DFT results

Crystal  Symmetry  Case  Functional  Remark  Result
(10-10)-oriented β-Si3N4 whose initially bare surface has lost 2 N and gained 3 O at each of 6.0 sites per nm²  -  1.32 nm² slab cell  r²SCAN+rVV10  the slab may be too thin  broken backbonds per supercell 0.0
wurtzite GaN  P63mc  interstitial Be, in its lowest form at each charge  DD-r²SCAN  not checked against measurements  lowest principal value of the force dipole tensor at defect charge q = +2, Fermi level at the top of the valence band (positive when it dilates the crystal) 8.9 eV; intermediate principal double-force moment of the defect (elastic dipole, positive = expansive), charge +2, Fermi level at the top of the valence band 8.9 eV; elastic dipole tensor, max. principal value (q = +2, EF at VBM, > 0 for expansion) 9.2 eV